According to DFT (r2SCAN), MoCu<sub>2</sub> (Cmcm, orthorhombic) (same cell size and shape as TiCu<sub>2</sub>) has an average nearest-neighbor distance ⟨d<sub>NN</sub>⟩ of 2.580 Å and a ⟨d<sub>NN</sub>⟩ (Mo site, 12-fold coordination) of 2.652 Å.
According to DFT (r2SCAN), Rb<sub>2</sub>InScS<sub>4</sub> (P2/m, monoclinic) (same cell size and shape as Rb<sub>2</sub>YScS<sub>4</sub>) has an average nearest-neighbor distance ⟨d<sub>NN</sub>⟩ of 2.828 Å and a ⟨d<sub>NN</sub>⟩ (In site, 6-fold coordination) of 2.694 Å.
At the hybrid DFT (HSE06) level, BaHfN2 (I-42d, #122) (on the lattice of BaTiN2) shows an average nearest-neighbor distance ⟨d<sub>NN</sub>⟩ of 2.157 Å and a ⟨d<sub>NN</sub>⟩ (Hf site, 4-fold coordination) of 2.008 Å.
At the DFT (r2SCAN) level, SrMgCu<sub>2</sub>Ge<sub>2</sub> (P-3m1, trigonal) (same cell size and shape as SrMgZn<sub>2</sub>Ge<sub>2</sub>) shows an average nearest-neighbor distance ⟨d<sub>NN</sub>⟩ of 2.686 Å and a ⟨d<sub>NN</sub>⟩ (Cu site, 3-fold coordination) of 2.487 Å.
According to DFT (r2SCAN), Mg<sub>2</sub>Hg<sub>5</sub>Se<sub>2</sub>Te<sub>5</sub> (R3m, rhombohedral) (same cell size and shape as Mg<sub>2</sub>Cd<sub>5</sub>Se<sub>2</sub>Te<sub>5</sub>) has an average nearest-neighbor distance ⟨d<sub>NN</sub>⟩ of 2.749 Å and a ⟨d<sub>NN</sub>⟩ (Hg site, 4-fold coordination) of 2.798 Å.
According to DFT (r2SCAN), CdSiPAs (I212121) (on the lattice of MgSiPAs) has an average nearest-neighbor distance ⟨d<sub>NN</sub>⟩ of 2.353 Å and a ⟨d<sub>NN</sub>⟩ (Cd site, 4-fold coordination) of 2.596 Å.
At the DFT (r2SCAN) level, cupric sulfate (I-4, tetragonal) (same cell size and shape as AgSO<sub>4</sub>) shows an average nearest-neighbor distance ⟨d<sub>NN</sub>⟩ of 1.563 Å and a ⟨d<sub>NN</sub>⟩ (Cu site, 4-fold coordination) of 1.956 Å.
According to DFT (r2SCAN), Hf<sub>2</sub>WN<sub>3</sub> (Immm, orthorhombic) (same cell size and shape as Hf<sub>2</sub>CrN<sub>3</sub>) has an average nearest-neighbor distance ⟨d<sub>NN</sub>⟩ of 2.196 Å and a ⟨d<sub>NN</sub>⟩ (W site, 6-fold coordination) of 2.239 Å.
According to DFT (r2SCAN), YPdAs (F-43m, cubic) (same cell size and shape as YPdSb) has an average nearest-neighbor distance ⟨d<sub>NN</sub>⟩ of 2.848 Å and a ⟨d<sub>NN</sub>⟩ (As site, 4-fold coordination) of 2.848 Å.
At the DFT (r2SCAN) level, Pb<sub>5</sub>Au<sub>2</sub>O<sub>8</sub> (I4/mmm, tetragonal) (same cell size and shape as Ba<sub>5</sub>Au<sub>2</sub>O<sub>8</sub>) shows an average nearest-neighbor distance ⟨d<sub>NN</sub>⟩ of 2.240 Å and a ⟨d<sub>NN</sub>⟩ (Pb site, 8-fold coordination) of 2.834 Å.
According to DFT (PBEsol), ScInCdSe<sub>3</sub> (Cmcm, orthorhombic) (same cell size and shape as ScInZnSe<sub>3</sub>) has an average nearest-neighbor distance ⟨d<sub>NN</sub>⟩ of 2.678 Å and a ⟨d<sub>NN</sub>⟩ (Cd site, 4-fold coordination) of 2.578 Å.
At the DFT (r2SCAN) level, LuAuSSe (R-3m) (on the lattice of LuAgSSe) shows an average nearest-neighbor distance ⟨d<sub>NN</sub>⟩ of 2.649 Å and a ⟨d<sub>NN</sub>⟩ (Au site, 7-fold coordination) of 2.810 Å.
According to DFT (r2SCAN), ordered Sr<sub>0.5</sub>Ca<sub>1.5</sub>Li (P4mm, tetragonal) (same cell size and shape as SrCa<sub>3</sub>Zn<sub>2</sub>) has an average nearest-neighbor distance ⟨d<sub>NN</sub>⟩ of 3.300 Å and a ⟨d<sub>NN</sub>⟩ (Li site, 8-fold coordination) of 3.317 Å.
According to DFT (r2SCAN), MgLuNS (P4/mmm) (on the lattice of MgScNS) has an average nearest-neighbor distance ⟨d<sub>NN</sub>⟩ of 2.370 Å and a ⟨d<sub>NN</sub>⟩ (Lu site, 6-fold coordination) of 2.431 Å.
According to r2SCAN+D3(BJ), HfZrSnS6 (R3, #146) (on the lattice of HfTiSnS6) has an average nearest-neighbor distance ⟨d<sub>NN</sub>⟩ of 2.533 Å and a ⟨d<sub>NN</sub>⟩ (Zr site, 6-fold coordination) of 2.552 Å.
At the DFT (r2SCAN) level, In<sub>2</sub>SnPb (I-4m2, tetragonal) (ε = +2% along [010], all other strain components zero) shows an average nearest-neighbor distance ⟨d<sub>NN</sub>⟩ of 3.376 Å, a minimum first-shell distance around In of 3.376 Å and a longest In–X distance (X = first-shell neighbor) of 3.615 Å.